Computed values

Compound & Symmetry & Case & Functional & Remark & Result \\
\hline
coherent epitaxial film of Al0.25Ga0.75N on the (0001) surface of GaN & - & Al atom (bonded to 1 H at 1.76 Å and 4 N at 1.93 to 2.00 Å; bonded to the added H; 0.9 Å into the Al0.25Ga0.75N from the interface at the N face (000-1) of GaN) at interstitial H (charge -1; 0.3 Å into the Al0.25Ga0.75N from the interface at the N face (000-1) of GaN) in a stack & HSE06 ΔSCF & atoms' shifts narrowly missed their lab check; one small model of the interface; the alloy is an ordered stand-in; the frozen core made Al's shifts 12% off in test molecules & ΔBE (Al 2p, same atom, with defect minus without) -0.63 eV \\
amorphous Al2O3 on amorphous Si3N4 & - & Al atom (bonded to 4 O at 1.72 to 1.82 Å; 5.3 Å into the amorphous Al2O3 from the interface) in a stack & PBEsol ΔSCF on HSE06 geometries & atoms' shifts narrowly missed their lab check; one small model of the interface; the frozen core made Al's shifts 12% off in test molecules & Al 2p CLS vs. mean BE inside a-Al2O3 -0.22 eV; initial-state Al 2p core-level shift with respect to the average line position inside the a-Al2O3 -0.31 eV; total minus initial-state Al 2p core-level shift (both relative to the mean line inside the amorphous Al2O3) 0.09 eV \\
Al2O3 on GaN(0001) & - & Al atom (bonded to 4 O at 1.72 to 1.81 Å; 4.6 Å into the amorphous Al2O3 from the interface at the Ga face (0001) of GaN) in a stack & HSE06 ΔSCF & atoms' shifts narrowly missed their lab check; one small model of the interface; the glass has partly ordered; the frozen core made Al's shifts 12% off in test molecules & Al 2p CLS vs. mean BE inside a-Al2O3 -0.20 eV \\
TiN(001)/a-Al2O3/TiN(001) stack with 5.2 extra O atoms per nm² & - & Al atom (bonded to 1 H at 1.68 Å and 3 O at 1.74 to 1.80 Å; bonded to the added H; 2.8 Å into the amorphous Al2O3 from the electrode's outer plane) at H on O's site (1.8 Å into the amorphous Al2O3 from the electrode's outer plane) in a stack & PBEsol ΔSCF on r2SCAN geometries & atoms' shifts narrowly missed their lab check; one small model of the interface; the stack has a lower, rebuilt form; the shift's zero is unsure by a few tenths of an eV; the frozen core made Al's shifts 12% off in test molecules & Al 2p binding energy minus its average over sites 3 to 5.5 Å from the metal in amorphous Al2O3 without the defect -0.10 eV; Al 2p ΔBE, initial-state part (ref. mean line 3–5.5 Å from the metal in defect-free a-Al2O3) 0.18 eV; final-state contribution to the Al 2p core-level shift relative to the average line 3 to 5.5 Å from the metal in defect-free amorphous Al2O3 -0.28 eV \\
wurtzite AlN & P63mc & Ga on Al's site next to O on N's site, charge -1, atom: Al with 1 O at 1.76 Å and 3 N at 1.87 to 1.89 Å, 1.8 Å from the defect & HSE06 ΔSCF on r2SCAN geometries & such values missed their lab check, which had only other elements & Al 2p core-electron binding energy shift (ΔCEBE) relative to the pristine lattice -0.28 eV \\
amorphous Al2O3 between W(110) electrodes & - & Al atom (bonded to 2 O at 1.80 to 1.85 Å, 3 W at 2.61 to 3.24 Å and 1 Al at 2.81 Å; 2.1 Å into the amorphous Al2O3 from the electrode's outer plane) in a stack & LAK ΔSCF on r2SCAN geometries & atoms' shifts narrowly missed their lab check; one small model of the interface; the stack has a lower, rebuilt form; the shift's zero is unsure by a few tenths of an eV; the frozen core made Al's shifts 12% off in test molecules & Al 2p core-electron binding energy shift (ΔCEBE), zeroed at the mean for amorphous Al2O3 lying 3 to 5.5 Å from the metal -2.36 eV \\
amorphous In3GaZn2O8 capped with amorphous Al2O3 & - & Al atom (bonded to 4 O at 1.74 to 1.88 Å; 2.7 Å from the defect's centre; 5.0 Å into the amorphous Al2O3 from the interface) at an O vacancy with added N (charge +1; 5.2 Å into the amorphous Al2O3 from the interface) in a stack & PBEsol ΔSCF on HSE06 geometries & atoms' shifts narrowly missed their lab check; one small model of the interface; includes a wider rearrangement of the stack; the frozen core made Al's shifts 12% off in test molecules & ΔBE (Al 2p, same atom, with defect minus without) 0.47 eV; ΔE_B^initial(Al 2p) vs. the same atom without the defect 0.45 eV; final-state relaxation contribution to the Al 2p BE shift vs. the same atom with no defect 0.02 eV \\
Al2O3 on 4H-SiC(0001) & - & Al atom (bonded to 5 O at 1.79 to 2.15 Å; 2.0 Å into the amorphous Al2O3 from the interface at the Si face (0001) of 4H-SiC) in a stack & HSE06 ΔSCF & atoms' shifts narrowly missed their lab check; one small model of the interface; the frozen core made Al's shifts 12% off in test molecules & Al 2p CLS vs. mean BE inside a-Al2O3 -0.64 eV \\